I at a vacancy trap on the Al sublattice of RhAl in Pm-3m (I neighbouring 8 Rh and 6 Al, vacancy creation included, I from HI precursor giving off H2, Al removed to its elemental phase) was studied in r2SCAN+rVV10 on rescaled r2SCAN geometries (remark: not checked against measurements), where its solution energy (without zero-point energy) equals 7.03 eV and its solution energy (with zero-point energy from r2SCAN) equals 7.05 eV.

Within ωB97M-V/SMD//B3LYP-D4, the second TS in aqueous-phase acid hydrolysis of the Si-N linkage of the Si(NH2)2(OH)-NHSiH3 silicon nitride cluster by H3O⁺ (2 further explicit waters, etchant at 1 mol/L, associative path; at this point: 3 H transfers) is found to have a Si-N Wiberg bond order (bond to the leaving group) of 0.76, an intrinsic atomic orbital charge on the central Si of 1.77 e and an intrinsic atomic orbital charge on the leaving N of -1.18 e.

Within r2SCAN+rVV10, initially bare Pd(111), after adsorbing 5.1 Cl per nm² (0.79 nm² cell) (remark: its electronic state is in doubt; r2SCAN+rVV10's magnetism here may be an artefact; this method missed its lab check on level shifts) is found to have a work function of 5.76 eV and a change in work function from the unmodified surface of 0.51 eV.

Within rev-vdW-DF2, atomic nitrogen incorporated interstitially just below the (100)-oriented Mo surface (1.3 N nm⁻², minimum-energy site for 2.15 Å ≤ depth ≤ 4.3 Å) is found to have a height of N above the clean surface's top atoms of -4.50 Å, a distance from N to the nearest Mo of 1.94 Å and a Bader charge of N of -1.44 e.